With HSE06, we obtain for GeLi2MgSe4 (I-42m) a calculated Eg of 2.7 eV.
With G0W0 with spin-orbit coupling, we obtain for Mg3Sc8Se16Zn (P-4m2) a calculated Eg of 2.2 eV.
With HSE06, we obtain for O3RbTa (R3m) a calculated Eg of 4.0 eV.
With DD-r2SCANH with spin-orbit coupling, we obtain for K4LiMg2GaAs4 (I-42m) a calculated Eg of 2.3 eV.
With DD-RSH-CAM with spin-orbit coupling, we obtain for GeSSe (Pc) a calculated Eg of 3.1 eV.
Calculations on CuKO12U2V2 (Pc) with DD-r2SCANH with spin-orbit coupling yield a calculated Eg of 2.8 eV.
Calculations on Al4O16V7 (R-3m) with HSE06 yield a calculated Eg of 1.6 eV.
Calculations on TlCu4Mg8Al3Se16 (P-4m2) with r2SCANh yield a calculated Eg of 1.7 eV.
With r2SCAN+U+rVV10, we obtain for Cu7O12Sn2Tl2 (C2/m) a calculated Eg of 1.6 eV.
In experiments on O2Sn (P42/mnm), the band gap is 3.6 eV (n-type). With an optimally tuned hybrid with spin-orbit coupling, we obtain for rutile O2Sn a calculated Eg of 3.6 eV.
Calculations on Lu4SbAs3 (Pm-3m) with r2SCAN+rVV10 yield a calculated Eg of 0.0 eV.
Calculations on Al3As2KS2 (I-4m2) with HSE06 yield a calculated Eg of 2.5 eV.
With HSE06, we obtain for Cu7O32PbW8 (C2) a calculated Eg of 2.1 eV.
With HSE06, we obtain for KSn30MoSe32 (P1) a calculated Eg of 1.0 eV.
With HSE06, we obtain for Ac4TeSeS4 (P21/m) a calculated Eg of 1.4 eV.
Calculations on K2TaNbO4 (Pmma) with HSE06 with spin-orbit coupling yield a calculated Eg of 2.1 eV.
Calculations on Ac2SbAs (R-3m) with r2SCAN+rVV10 yield a calculated Eg of 0.0 eV.
Calculations on Dy2O2S (P-3m1) with DD-r2SCANH (remark: 4f levels left out) yield a calculated Eg of 4.8 eV.
Calculations on CdMgP2Sr (P21/c) with HSE06 with spin-orbit coupling yield a calculated Eg of 1.9 eV.
With HSE06, we obtain for Al2O6ScY (Pmn21) a calculated Eg of 6.7 eV.
With r2SCAN+rVV10, we obtain for Li2SnTe3 (C2/m) a calculated Eg of 0.0 eV.
Calculations on Na2SiO3 (Cmc21) with r2SCAN yield a calculated Eg of 4.7 eV.
Calculations on Bi30GdLaO16Se32 (Pm) with HSE06 yield a calculated Eg of 1.2 eV.
Calculations on Ac2AgLiO4 (P4/mmm) with HSE06 yield a calculated Eg of 2.1 eV.
Calculations on BaMg3GaAlGe2O10Cl2 (P21) with HSE06 yield a calculated Eg of 5.9 eV.
Calculations on O4PbU (Pbcm) with DD-r2SCANH with spin-orbit coupling yield a calculated Eg of 3.1 eV.
With HSE06, we obtain for UO2(SeO3) (P21/m) a calculated Eg of 4.1 eV.
Calculations on BaSiP2 (I-42d) with r2SCAN+rVV10 yield a calculated Eg of 1.0 eV.
Calculations on Cr3Mo2O12 (Pbcn) with HSE06 yield a calculated Eg of 3.2 eV.
With r2SCAN, we obtain for Ba2FGdO3 (P4/nmm) a calculated Eg of 3.4 eV.
With HSE06, we obtain for Al2As3Ga (Pbca) a calculated Eg of 1.9 eV.
With r2SCAN+rVV10, we obtain for GeO6TeTl (P312) a calculated Eg of 1.1 eV.